Calculated properties

At the DFT (r2SCAN) level, RbLiZnO<sub>2</sub> (C2/m) shows an average bond length from Li to its 4 closest atoms of 1.981 angstrom.

According to hybrid DFT (HSE06), Li<sub>2</sub>CdSiSe<sub>3</sub>Te (Cm) has an average bond length from Li to its 4 closest atoms of 2.581 angstrom.